Ti5Se4(001) surface [I4/m, #87], 3.4-Å-thick slab
functional: PET-OMat-S (machine-learned potential)
specific surface energy: 1.11 J/m^2